* tetragonal ZnNi6Ge (space group P4/mmm, #123): BEEF-vdW (remark: doubtful: it includes the strain energy of another functional's geometry) mixing enthalpy with respect to Pm-3m Ni3Ge and Pm-3m Ni3Zn 2.848 meV/atom